The band of the bend of CH bonded to C and Si (the 2nd highest in wavenumber of 3 such; one mode per cell) at the reacting site after the step C2H2(g) → C2H2* (at the two atoms of one dimer (bare Si and bare Si)) on Si(001)-(2×1) surface terminated with hydrogen except at the reaction site (2.4 nm² cell) was studied in rev-vdW-DF2 (remark: the product may have lower forms), where its harmonic wavenumber equals 1015 cm-1.